{"compound": "monoclinic ZnAl2Zr7N11", "space_group": "Cm", "method": "r²SCAN", "density of states at the Fermi level [per eV per atom]": 0.14}
{"compound": "TiNb2Cu", "space_group": "P4/nmm", "method": "r²SCAN", "density of states at the Fermi level [per eV per atom]": 1.238}
{"compound": "Cu2Bi4Te", "space_group": "R-3m", "method": "r2SCAN+rVV10", "density of states at the Fermi level [per eV per atom]": 0.237}